GaN, pair made of an indium-on-gallium substitution and a cadmium-on-gallium substitution, charge 0, spin 1/2, about Cs symmetry, nucleus: Ga with 4 N at 1.89 to 1.95 Å, 3.91 Å from the atom with the most spin, mean of 2 alike by PBEsol on HSE06 geometries → CQ(⁶⁹Ga) -9.42 MHz, net spin within the atom's Voronoi cell 0.000 electrons
monoclinic Ga2O3, pair made of a chlorine-on-oxygen substitution and a calcium-on-gallium substitution, charge +2, spin 1, on the Ga site with 4 O at a mean 1.84 Å and the O site with 3 Ga at a mean 1.91 Å, about C1 symmetry, nucleus: Ga with 6 O at 1.90 to 2.20 Å, 2.0 Å from the atom with the most spin by DD-PBE0 on HSE06 geometries → CQ(⁶⁹Ga) 18.7 MHz, net spin within the atom's Voronoi cell -0.007 electrons